{"formula": "Ag4Ge2Te5", "sg": "R-3m", "xc": "HSE", "theoretical E_g (with SOC) [eV]": 0.00}
{"formula": "francium rubidium sodium antimonide (FrRbNaSb)", "sg": "P-3m1, no. 164", "xc": "r²SCAN+rVV10", "energy above the convex hull [meV/atom]": 4, "mass per unit volume [g cm⁻³]": 4.29, "ΔH_f (incl. SOC) [eV per atom]": -0.539}
{"formula": "platinum aluminum antimonide (Pt12Al3Sb)", "sg": "P4/mmm, no. 123", "xc": "r²SCAN", "mean net atomic charge of Pt from Bader analysis [e]": -0.63, "mean net atomic charge of Al from Bader analysis [e]": 2.16, "mean net atomic charge of Sb from Bader analysis [e]": 1.07}
{"formula": "ordered Hg0.5Zn0.5Se", "sg": "P-4m2, no. 115", "xc": "r²SCAN+rVV10", "mean atomic volume [Å3/atom]": 26}